Calculated properties

crystal & system & theory & remark & in-plane infrared intensity Ix + Iy per cell [km/mol] \\
\hline
Q³ α-cristobalite SiO2(101) surface (4.9 SiOH nm⁻²) & band of the Si-O stretch of OH bonded to Hf and Si (one mode per cell) at the reacting site after the step Hf-O-H* + ZrCl4 → Hf-O-ZrCl3* + HCl (earlier: HfCl4 binds at O-H and loses Cl as HCl, then H2O replaces the grafted group's Cl with OH, releasing HCl (three times)), supercell cross-section 1.6 nm² & DFT (PBEsol) & not checked against measurements; the product may have lower forms; less sure, as it couples to atoms that were held; rough, from few k-points & 270 \\